an isolated neutral Na–Te atom pair (head-on impact, CM-frame energies, lowest electronic state obtained) was studied in scalar-relativistic r2SCAN (remark: not checked against measurements), where its closest-approach distance at 1 eV equals 2.000 angstrom, its closest-approach distance at 3 eV equals 1.849 angstrom, its closest-approach distance at 10 eV equals 1.576 angstrom, its closest-approach distance at 30 eV equals 1.282 angstrom, its closest-approach distance at 100 eV equals 0.996 angstrom and its closest-approach distance at 300 eV equals 0.761 angstrom.
Within scalar-relativistic LDA, an isolated neutral Sc–Hf atom pair (head-on impact, CM-frame energies, lowest electronic state obtained) (remark: not checked against measurements) is found to have a closest-approach distance at 300 eV of 0.833 angstrom, a closest-approach distance at 1000 eV of 0.609 angstrom and a closest-approach distance at 3000 eV of 0.4355 angstrom.
an isolated pair of neutral Cl and Br atoms (lowest electronic state found, head-on collision, by centre-of-mass energy) was studied in scalar-relativistic CCSD(T) (remark: not checked against measurements), where its closest-approach distance at 1000 eV equals 0.526 angstrom.
an isolated neutral Zr–Cs atom pair (head-on impact, CM-frame energies, lowest electronic state obtained) was studied in scalar-relativistic ωB97M-V (remark: not checked against measurements), where its closest-approach distance at 1000 eV equals 0.709 angstrom and its closest-approach distance at 3000 eV equals 0.506 angstrom.
an isolated neutral Br–Sn atom pair (head-on impact, CM-frame energies, lowest electronic state obtained) was studied in scalar-relativistic MP2 (remark: not checked against measurements), where its closest-approach distance at 1000 eV equals 0.673 angstrom and its closest-approach distance at 3000 eV equals 0.4743 angstrom.
Within scalar-relativistic r2SCAN, an isolated neutral Fe–Hf atom pair (head-on impact, CM-frame energies, lowest electronic state obtained) (remark: not checked against measurements; lacks spin-orbit coupling, which matters here) is found to have a closest-approach distance at 1 eV of 1.559 angstrom, a closest-approach distance at 3 eV of 1.505 angstrom, a closest-approach distance at 10 eV of 1.389 angstrom, a closest-approach distance at 30 eV of 1.236 angstrom and a closest-approach distance at 100 eV of 1.029 angstrom.
an isolated neutral Ge–Sn atom pair (head-on impact, CM-frame energies, lowest electronic state obtained) was studied in scalar-relativistic Hartree-Fock (remark: not checked against measurements), where its closest-approach distance at 1000 eV equals 0.648 angstrom and its closest-approach distance at 3000 eV equals 0.4629 angstrom.
Within scalar-relativistic PBE0, an isolated neutral Sc–Co atom pair (head-on impact, CM-frame energies, lowest electronic state obtained) (remark: not checked against measurements) is found to have a closest-approach distance at 1000 eV of 0.507 angstrom and a closest-approach distance at 3000 eV of 0.3402 angstrom.
Within scalar-relativistic r2SCAN, an isolated neutral Mg–V atom pair (head-on impact, CM-frame energies, lowest electronic state obtained) (remark: not checked against measurements; r2SCAN's free V atom has a configuration that isn't the lowest in CCSD(T)) is found to have a closest-approach distance at 1 eV of 2.065 angstrom, a closest-approach distance at 3 eV of 1.801 angstrom, a closest-approach distance at 10 eV of 1.466 angstrom, a closest-approach distance at 30 eV of 1.181 angstrom and a closest-approach distance at 100 eV of 0.899 angstrom.
Within scalar-relativistic r2SCAN, an isolated neutral Y–Nb atom pair (head-on impact, CM-frame energies, lowest electronic state obtained) (remark: not checked against measurements) is found to have a closest-approach distance at 1000 eV of 0.652 angstrom and a closest-approach distance at 3000 eV of 0.4659 angstrom.
Within scalar-relativistic CCSD(T), an isolated neutral Ge–La atom pair (head-on impact, CM-frame energies, lowest electronic state obtained) (remark: not checked against measurements; less sure, as one determinant describes the pair poorly) is found to have a closest-approach distance at 10 eV of 1.717 angstrom and a closest-approach distance at 30 eV of 1.478 angstrom.
an isolated pair of neutral Tc and Rh atoms (lowest electronic state found, head-on collision, by centre-of-mass energy) was studied in scalar-relativistic PBE0 (remark: not checked against measurements), where its closest-approach distance at 1000 eV equals 0.686 angstrom and its closest-approach distance at 3000 eV equals 0.4874 angstrom.
Within scalar-relativistic LDA, an isolated neutral N–Ag atom pair (head-on impact, CM-frame energies, lowest electronic state obtained) (remark: not checked against measurements) is found to have a closest-approach distance at 1 eV of 1.482 angstrom, a closest-approach distance at 3 eV of 1.405 angstrom, a closest-approach distance at 10 eV of 1.253 angstrom, a closest-approach distance at 30 eV of 1.062 angstrom, a closest-approach distance at 100 eV of 0.831 angstrom and a closest-approach distance at 300 eV of 0.635 angstrom.
Within scalar-relativistic MP2, an isolated neutral Rb–Ba atom pair (head-on impact, CM-frame energies, lowest electronic state obtained) (remark: not checked against measurements; less sure, as one determinant describes the pair poorly) is found to have a closest-approach distance at 3000 eV of 0.4955 angstrom.
Within scalar-relativistic MP2, an isolated neutral Zn–Tl atom pair (head-on impact, CM-frame energies, lowest electronic state obtained) (remark: not checked against measurements) is found to have a closest-approach distance at 300 eV of 0.916 angstrom.
Within scalar-relativistic PBE0, an isolated neutral Cl–V atom pair (head-on impact, CM-frame energies, lowest electronic state obtained) (remark: not checked against measurements) is found to have a closest-approach distance at 1 eV of 1.627 angstrom, a closest-approach distance at 3 eV of 1.561 angstrom, a closest-approach distance at 10 eV of 1.409 angstrom, a closest-approach distance at 30 eV of 1.195 angstrom, a closest-approach distance at 100 eV of 0.921 angstrom and a closest-approach distance at 300 eV of 0.703 angstrom.
Within scalar-relativistic r2SCAN, an isolated neutral Si–Co atom pair (head-on impact, CM-frame energies, lowest electronic state obtained) (remark: not checked against measurements) is found to have a closest-approach distance at 300 eV of 0.671 angstrom, a closest-approach distance at 1000 eV of 0.4534 angstrom and a closest-approach distance at 3000 eV of 0.3005 angstrom.
an isolated neutral Si–In atom pair (head-on impact, CM-frame energies, lowest electronic state obtained) was studied in scalar-relativistic LDA (remark: not checked against measurements), where its closest-approach distance at 1000 eV equals 0.543 angstrom and its closest-approach distance at 3000 eV equals 0.3685 angstrom.
Within scalar-relativistic PBE0, an isolated neutral Co–Hg atom pair (head-on impact, CM-frame energies, lowest electronic state obtained) (remark: not checked against measurements) is found to have a closest-approach distance at 1 eV of 2.112 angstrom, a closest-approach distance at 3 eV of 1.925 angstrom, a closest-approach distance at 10 eV of 1.675 angstrom, a closest-approach distance at 30 eV of 1.419 angstrom, a closest-approach distance at 100 eV of 1.129 angstrom and a closest-approach distance at 300 eV of 0.883 angstrom.
an isolated neutral K–Ni atom pair (head-on impact, CM-frame energies, lowest electronic state obtained) was studied in scalar-relativistic PBE0 (remark: not checked against measurements), where its closest-approach distance at 1 eV equals 1.831 angstrom, its closest-approach distance at 3 eV equals 1.609 angstrom, its closest-approach distance at 10 eV equals 1.378 angstrom, its closest-approach distance at 30 eV equals 1.160 angstrom, its closest-approach distance at 100 eV equals 0.904 angstrom and its closest-approach distance at 300 eV equals 0.696 angstrom.
an isolated pair of neutral Li and Kr atoms (lowest electronic state found, head-on collision, by centre-of-mass energy) was studied in scalar-relativistic MP2 (remark: not checked against measurements), where its closest-approach distance at 1 eV equals 1.957 angstrom, its closest-approach distance at 3 eV equals 1.660 angstrom, its closest-approach distance at 10 eV equals 1.342 angstrom, its closest-approach distance at 30 eV equals 1.039 angstrom, its closest-approach distance at 100 eV equals 0.709 angstrom and its closest-approach distance at 300 eV equals 0.4883 angstrom.
an isolated pair of neutral Li and Cu atoms (lowest electronic state found, head-on collision, by centre-of-mass energy) was studied in scalar-relativistic MP2 (remark: not checked against measurements), where its closest-approach distance at 1 eV equals 1.459 angstrom, its closest-approach distance at 3 eV equals 1.312 angstrom, its closest-approach distance at 10 eV equals 1.070 angstrom, its closest-approach distance at 30 eV equals 0.845 angstrom, its closest-approach distance at 100 eV equals 0.619 angstrom and its closest-approach distance at 300 eV equals 0.4239 angstrom.
an isolated neutral Ca–Ba atom pair (head-on impact, CM-frame energies, lowest electronic state obtained) was studied in scalar-relativistic CCSD(T) (remark: not checked against measurements), where its closest-approach distance at 10 eV equals 1.928 angstrom, its closest-approach distance at 30 eV equals 1.557 angstrom, its closest-approach distance at 100 eV equals 1.180 angstrom, its closest-approach distance at 300 eV equals 0.883 angstrom and its closest-approach distance at 3000 eV equals 0.4226 angstrom.
an isolated neutral Li–V atom pair (head-on impact, CM-frame energies, lowest electronic state obtained) was studied in scalar-relativistic MP2 (remark: not checked against measurements), where its closest-approach distance at 3 eV equals 1.483 angstrom, its closest-approach distance at 10 eV equals 1.132 angstrom, its closest-approach distance at 30 eV equals 0.878 angstrom, its closest-approach distance at 100 eV equals 0.621 angstrom, its closest-approach distance at 300 eV equals 0.4172 angstrom and its closest-approach distance at 1000 eV equals 0.2555 angstrom.
Within scalar-relativistic CCSD(T), an isolated neutral Sb–Xe atom pair (head-on impact, CM-frame energies, lowest electronic state obtained) (remark: not checked against measurements) is found to have a closest-approach distance at 1 eV of 2.945 angstrom, a closest-approach distance at 3 eV of 2.405 angstrom, a closest-approach distance at 10 eV of 1.992 angstrom, a closest-approach distance at 30 eV of 1.662 angstrom, a closest-approach distance at 100 eV of 1.308 angstrom and a closest-approach distance at 300 eV of 1.022 angstrom.
an isolated neutral Li–F atom pair (head-on impact, CM-frame energies, lowest electronic state obtained) was studied in scalar-relativistic ωB97M-V (remark: not checked against measurements), where its closest-approach distance at 1 eV equals 1.024 angstrom, its closest-approach distance at 3 eV equals 0.981 angstrom, its closest-approach distance at 10 eV equals 0.879 angstrom, its closest-approach distance at 30 eV equals 0.717 angstrom, its closest-approach distance at 100 eV equals 0.4593 angstrom and its closest-approach distance at 300 eV equals 0.2937 angstrom.
an isolated neutral Ca–Tl atom pair (head-on impact, CM-frame energies, lowest electronic state obtained) was studied in scalar-relativistic PBE0 (remark: not checked against measurements), where its closest-approach distance at 300 eV equals 0.884 angstrom, its closest-approach distance at 1000 eV equals 0.642 angstrom and its closest-approach distance at 3000 eV equals 0.4519 angstrom.
an isolated pair of neutral Se and Cd atoms (lowest electronic state found, head-on collision, by centre-of-mass energy) was studied in scalar-relativistic MP2 (remark: not checked against measurements), where its closest-approach distance at 1 eV equals 1.925 angstrom, its closest-approach distance at 3 eV equals 1.812 angstrom, its closest-approach distance at 10 eV equals 1.614 angstrom, its closest-approach distance at 30 eV equals 1.387 angstrom, its closest-approach distance at 100 eV equals 1.124 angstrom and its closest-approach distance at 300 eV equals 0.898 angstrom.
an isolated neutral B–S atom pair (head-on impact, CM-frame energies, lowest electronic state obtained) was studied in scalar-relativistic ωB97M-V (remark: not checked against measurements), where its closest-approach distance at 1 eV equals 1.213 angstrom, its closest-approach distance at 3 eV equals 1.175 angstrom, its closest-approach distance at 10 eV equals 1.081 angstrom, its closest-approach distance at 30 eV equals 0.929 angstrom, its closest-approach distance at 100 eV equals 0.679 angstrom and its closest-approach distance at 300 eV equals 0.4604 angstrom.
an isolated neutral Fe–Cu atom pair (head-on impact, CM-frame energies, lowest electronic state obtained) was studied in scalar-relativistic CCSD(T) (remark: not checked against measurements), where its closest-approach distance at 1 eV equals 1.798 angstrom, its closest-approach distance at 3 eV equals 1.656 angstrom, its closest-approach distance at 10 eV equals 1.434 angstrom, its closest-approach distance at 30 eV equals 1.202 angstrom, its closest-approach distance at 300 eV equals 0.727 angstrom and its closest-approach distance at 1000 eV equals 0.525 angstrom.
an isolated neutral Ti–As atom pair (head-on impact, CM-frame energies, lowest electronic state obtained) was studied in scalar-relativistic LDA (remark: not checked against measurements), where its closest-approach distance at 1000 eV equals 0.534 angstrom and its closest-approach distance at 3000 eV equals 0.3727 angstrom.
Within scalar-relativistic CCSD(T), an isolated neutral P–As atom pair (head-on impact, CM-frame energies, lowest electronic state obtained) (remark: not checked against measurements) is found to have a closest-approach distance at 1000 eV of 0.4991 angstrom and a closest-approach distance at 3000 eV of 0.3287 angstrom.